Mg$_2$Au$_4$AgAl [R$\bar{3}$m]
functional: EAM (force field)
elastic constant C11: 156.7 GPa
elastic constant C12: 95.97 GPa
elastic constant C13: 75.97 GPa
elastic constant C33: 177.2 GPa
elastic constant C44: 12.63 GPa

Ti$_2$Cr$_2$C$_3$ [R$\bar{3}$m]
functional: DFT (PBEsol)
remark: doubtful: the cell is unstable against strain in DFT
elastic constant C11: 409.4 GPa
elastic constant C12: 161.5 GPa
elastic constant C13: 131.6 GPa
elastic constant C33: 350.2 GPa
elastic constant C44: -27.41 GPa